Compound & Symmetry & Case & Theory & Net spin moment of the cell [μB] & Largest spin moment on one atom [μB] \\
\hline
BC4CuN4 & P-43m, no. 215 & substitutional Mn on the Cu site, 1 in 4 & DFT (LDA) & 4 & 3.536 \\